DFT results

According to r2SCAN, Sn at the bcc Mo Σ9 (221)[1-10] symmetric tilt GB (solute coverage of one atom per 0.89 nm²) (remark: this method missed its lab check) has an E_seg at the most favorable segregation site, relative to a substitutional site in bulk Mo (negative if bound) of -1.15 eV.